Calculated properties

Task: estimate the PBEsol+DMFT result for 1T-palladium diselenide.
Answer: largest long-lived d-shell local moment in the paramagnetic state 0.037 Bohr magnetons, maximum instantaneous local moment of a d shell 0.960 Bohr magnetons and quasiparticle mass enhancement 1.036